HfPdAl in Amm2
functional: the RPA on formation and cohesion (on r²SCAN's orbitals)
cohesive energy in the random-phase approximation: 5.03 eV per atom
E_f (RPA): -0.649 eV per atom

SrAg2Ge2 in I4/mmm
functional: DFT-r2SCAN
volumetric mass density: 6.94 g cm⁻³
energy relative to competing phases: -4 meV atom⁻¹
crystal binding energy relative to isolated atoms: 3.42 eV per atom
density of states at the Fermi energy: 0.29 per eV per atom

orthorhombic MnAl6(110) surface
functional: DFT-r2SCAN
work function: 4.14 eV

In3O4 in Fd-3m
functional: DFT-r2SCAN
volumetric mass density: 6.82 g cm⁻³
energy relative to competing phases: 117 meV atom⁻¹
crystal binding energy relative to isolated atoms: 4.30 eV per atom
density of states at the Fermi energy: 0.19 per eV per atom

Li3Cu2O4 in C2/m
functional: DFT-r2SCAN
remark: the magnetic order is undecided
largest atomic magnetic moment: 0.36 Bohr magnetons
saturation magnetization: 0.13 T
absolute value of the spin polarization at E_F: 100 %
magnetic energy difference ΔE = E_other − E_FM (lowest-energy other order): 1 meV per magnetic atom

BaMgH4 in Cmcm, (010) surface
functional: DFT-r2SCAN
surface energy σ: 0.30 J m-2

CuGaSeS in I212121, (011) surface
functional: DFT-r2SCAN
surface energy σ: 0.50 J m-2

Nb5B6 in Cmmm
functional: DFT-r2SCAN
volumetric mass density: 7.40 g cm⁻³
energy relative to competing phases: 0 meV atom⁻¹
crystal binding energy relative to isolated atoms: 7.14 eV per atom
density of states at the Fermi energy: 0.27 per eV per atom

Hf3Cr2Ga6 in Pmmn, (010) surface
functional: DFT-r2SCAN
surface energy σ: 1.62 J m-2

LaCr2Si2C in P4/mmm
functional: DFT-r2SCAN
shear modulus: 101.7 GPa
tensile modulus: 246 GPa

β-lead(II) oxide in Pbcm
functional: r²SCAN+rVV10
volumetric mass density: 9.64 g cm⁻³
energy relative to competing phases: -193 meV atom⁻¹
crystal binding energy relative to isolated atoms: 4.24 eV per atom
lab value: density 9.4 g/cm³ (massicot), cohesive energy 3.4134 eV per atom (yellow, 0 K)

YPtCu in Pnma
functional: DFT-r2SCAN
volumetric mass density: 10.33 g cm⁻³
energy relative to competing phases: 27 meV atom⁻¹
crystal binding energy relative to isolated atoms: 5.44 eV per atom
density of states at the Fermi energy: 0.47 per eV per atom